Task: estimate the DFT (PBEsol) result for a neutral Ga interstitial in La8Ga2Si (P-1) (33-atom cell).
Answer: density of states within about 0.4 eV of the Fermi level 1.052 states/eV per atom

Task: estimate the DFT-LDA result for a Ta-for-Nb substitution in Ti2NbAl3 (P-3m1) (site fraction 1/6) (remark: doubtful: it includes the strain energy of another functional's geometry).
Answer: substitution energy 0.2 eV